SevenNet-l3i5 (machine-learned potential) run on HfGeO₄ (Cmmm, No. 65), ε_biax = +3% in the (001) plane, all other strains zero finished: energy relative to the unstrained cell = 25.52 meV/atom, mean in-plane stress, positive in tension = 11.11 GPa
MACE-MPA-0 (machine-learned potential) run on Pd-Ni compound PdNi₃ (Cmmm, No. 65), +1% strain along the [001] axis, no transverse cell relaxation finished: energy relative to the unstrained cell = 1.192 meV/atom, uniaxial stress, positive in tension = 3.074 GPa
PET-OMAD-S (machine-learned potential) run on In2BrI (Cm), +2% biaxial strain in the (001) plane, other dimensions held finished: energy relative to the unstrained cell = 3.336 meV/atom, mean in-plane stress, positive in tension = 0.761 GPa
r²SCAN run on cubic AlF₃, -3% isotropic strain within the (001) plane finished: energy relative to the unstrained cell = 27.83 meV/atom, mean in-plane stress, positive in tension = -12.98 GPa
PET-MAD-S 1.6 (machine-learned potential) run on Pd2SeTe (P-6m2), +2% biaxial strain in the (0001) plane, other dimensions held finished: energy relative to the unstrained cell = 11.07 meV/atom, mean in-plane stress, positive in tension = 4.155 GPa
PET-OMat-S (machine-learned potential) run on hafnium tantalum niobium carbide Hf₂TaNb₂C₅ (C2/m, No. 12), sheared by +1.12% between the [100] and [010] axes finished: energy relative to the unstrained cell = 0.994 meV/atom, shear stress = 2.420 GPa
PET-MAD-S 1.6 (machine-learned potential) run on TiTaVSi6 (P2), +3% uniaxial strain along [010], other dimensions held finished: energy relative to the unstrained cell = 13.35 meV/atom, uniaxial stress, positive in tension = 10.29 GPa
PET-OMAD-S (machine-learned potential) run on tetragonal KNbO₃, -2.25% strain along the [110] axis, no transverse cell relaxation finished: energy relative to the unstrained cell = 6.426 meV/atom, uniaxial stress, positive in tension = -7.256 GPa
PET-MAD-S 1.6 (machine-learned potential) run on BaTiO3 (Amm2), -2.4% biaxial strain in the (001) plane finished: energy relative to the unstrained cell = 16.41 meV/atom, mean in-plane stress, positive in tension = -8.836 GPa
GGA-PBEsol run on Mo₂S₃Se, freestanding sheet, under an in-plane biaxial strain of -1.2% finished: energy relative to the unstrained cell = 4.694 meV/atom, mean in-plane stress, positive in tension = -2.078 N/m
MACE-MPA-0 (machine-learned potential) run on barium lead tin oxide Ba₂PbSn₃O₉ (P4/mmm, No. 123), ε_[100] = +3%, uniaxial finished: energy relative to the unstrained cell = 7.449 meV/atom, uniaxial stress, positive in tension = 5.314 GPa
SevenNet-0 (machine-learned potential) run on Mn-Ir-Al compound Mn₃Ir₂Al₃ (P6̄m2, No. 187), ε_[0001] = -2%, uniaxial finished: energy relative to the unstrained cell = 3.901 meV/atom, uniaxial stress, positive in tension = -4.023 GPa
HSEsol run on cadmium zinc oxide CdZnO₂ (P3m1, No. 156), +1% isotropic strain within the (0001) plane (remark: doubtful: it includes the strain energy of another functional's geometry) finished: energy relative to the unstrained cell = 6.694 meV/atom
MACE-MPA-0 (machine-learned potential) run on Bi₄O₄SeTe (C2/m, No. 12), ε_[001] = +3%, uniaxial finished: energy relative to the unstrained cell = 4.918 meV/atom, uniaxial stress, positive in tension = 2.626 GPa
GFN1-xTB (tight binding) run on indium gallium nitride In₂GaN₃ (P3m1, No. 156), -4.5% isotropic strain within the (0001) plane finished: energy relative to the unstrained cell = 32.18 meV/atom, mean in-plane stress, positive in tension = -7.678 GPa
GGA-PBE run on Ga₂BAs₃ (P3m1, No. 156), +1% isotropic strain within the (0001) plane finished: energy relative to the unstrained cell = 1.951 meV/atom, mean in-plane stress, positive in tension = 1.560 GPa